DFT results

We ran DFT-HSE06 on NaLiIn2O4 in I-4 (remark: doubtful: it includes the strain energy of another functional's geometry) and found that its ΔE_mix vs. I-42d NaInO2 and I-42d LiInO2 is 18.61 meV per atom.